CSi4 (space group I41/amd) was studied in r2SCAN, where its elastic Debye temperature equals 738.8 K.
rhombohedral Au3CuSn3 (space group R-3, no. 148) was studied in PBEsol, where its volume equals 21.4 Å³/atom.